First-principles data

Calculations on the (110) surface of zinc-blende SiGe in F-43m (17.8 Å film, hydrogen-capped) with DFT (PBE) yield a theoretical smallest direct gap of 0.886 eV.